We ran PBEsol on a (010) slab of GaAl3P2Sb2 (Cm) (8.2 Å film) and found that its specific surface energy is 0.67 J/m2.
We ran EAM (force field) on the (100) surface of TaWMo (Fmm2) (6.4 Å film) and found that its specific surface energy is 2.62 J/m2.
We ran HSE06 on the (110) surface of V4W3Mn (P4/mmm) (10.6 Å film) (remark: doubtful: it includes the strain energy of another functional's geometry) and found that its specific surface energy is 3.33 J/m2.
When a (001) slab of TaPt2Pd (Pmmn) (14.5 Å film) is calculated with r2SCAN+SOC, the specific surface energy is 1.95 J/m2.
We ran HSE06 on the (110) surface of Ti2TaMo3 (P4mm) (6.7 Å film) (remark: doubtful: it includes the strain energy of another functional's geometry) and found that its specific surface energy is 2.51 J/m2.
When a (100) slab of Sc5CO5 (C2/m) (14.2 Å film) is calculated with AM05 (remark: doubtful: it includes the strain energy of another functional's geometry), the specific surface energy is 2.49 J/m2.
When a (101) slab of Pt2Ag3 (I4/mmm) (8.3 Å film) is calculated with HSE12 (remark: doubtful: it includes the strain energy of another functional's geometry), the specific surface energy is 1.14 J/m2.
When a (001) slab of SrLa4Se5 (I4/mmm) (15.1 Å film) is calculated with PBEsol, the specific surface energy is 0.58 J/m2.
When the (001) surface of Hf4TaN4 (I4/m) (4.5 Å film) is calculated with r²SCAN, the specific surface energy is 1.83 J/m2.
We ran HISS on a (10-10) slab of HfPdNiAl (P-3m1) (10.8 Å film) (remark: doubtful: it includes the strain energy of another functional's geometry) and found that its specific surface energy is 2.43 J/m2.
We ran r2SCAN+D3(BJ)+SOC on a (100) slab of TaB2 (I4_1/amd) (9.5 Å film) (remark: doubtful: it includes the strain energy of another functional's geometry) and found that its specific surface energy is 2.98 J/m2.
We ran r²SCAN on the (010) surface of VGaO3 (Cmcm) (6.0 Å film) (remark: not the ground state) and found that its specific surface energy is 0.83 J/m2.
When a (010) slab of TiCo (Pnma) (10.2 Å film) is calculated with r²SCAN, the specific surface energy is 2.48 J/m2.
We ran PET-MAD-S 1.6 (machine-learned potential) on a (001) slab of Li9BiSb2 (Immm) (6.9 Å film) and found that its specific surface energy is 0.61 J/m2.
We ran HSE06 on a (10-10) slab of Hf6CuAs2 (P-62m) (6.3 Å film) (remark: doubtful: it includes the strain energy of another functional's geometry) and found that its specific surface energy is 1.90 J/m2.
When the (001) surface of PdAu2Cu2Zn2 (C2/m) (6.3 Å film) is calculated with optB88-vdW (remark: doubtful: it includes the strain energy of another functional's geometry), the specific surface energy is 1.60 J/m2.
We ran HSE06 on a (010) slab of Ti2CoNiSi2 (Pmc2_1) (13.8 Å film) (remark: doubtful: it includes the strain energy of another functional's geometry) and found that its specific surface energy is 2.79 J/m2.
When a (110) slab of HfTaW2Si2 (Fmm2) (6.5 Å film) is calculated with HSE06 (remark: doubtful: it includes the strain energy of another functional's geometry), the specific surface energy is 2.46 J/m2.
When a (110) slab of Zr3AlN (Cmcm) (9.6 Å film) is calculated with BEEF-vdW (remark: doubtful: it includes the strain energy of another functional's geometry), the specific surface energy is 2.12 J/m2.
When a (100) slab of Pt3Ni (I4/mmm) (7.7 Å film) is calculated with HSE06 (remark: doubtful: it includes the strain energy of another functional's geometry), the specific surface energy is 1.87 J/m2.
When the (110) surface of CoPdNi2 (P4/mmm) (3.6 Å film) is calculated with EAM (force field), the specific surface energy is 1.82 J/m2.
We ran PBEsol on the (0001) surface of NbAu4 (R-3m) (11.9 Å film) and found that its specific surface energy is 0.81 J/m2.
We ran MACE-MPA-0 (machine-learned potential) on a (001) slab of CuPSe (Pnma) (5.4 Å film) and found that its specific surface energy is 0.76 J/m2.
When a (010) slab of double perovskite Ca2ScSbO6 (5.6 Å film) is calculated with r²SCAN, the specific surface energy is 1.43 J/m2.